We ran MS-B86bl on ZnCd2C3N6 (C2/m) (remark: doubtful) and found that its hole conductivity effective mass (directional harmonic mean) is 0.893 m_e.
When GePb3C3Sn (Amm2, no. 38) is calculated with DFT-LDA (remark: doubtful: it includes the strain energy of another functional's geometry), the E_form is 1.2 eV/atom.